Simulation summary

Formula  Space group  Case  Method  Remark  Result
MoOI₃Cl  Cm, #8  -  rev-vdW-DF2  -  energy of formation -0.99 eV/atom
Ca3Ga2Ge2  Immm  (100) surface, 10.1 Å film  HSE06  -  density of states within about 0.2 eV of the Fermi level 0.530 states/eV per atom
NiCu3  P4/mmm  -  r2SCAN  -  density of states within about 0.4 eV of the Fermi level 0.703 states/eV per atom
Sr₄Pt₂Au(0001) surface  R3̄m, #166  8.5-Å-thick slab  r²SCAN+rVV10  doubtful: it includes the strain energy of another functional's geometry  surface energy 0.55 J/m2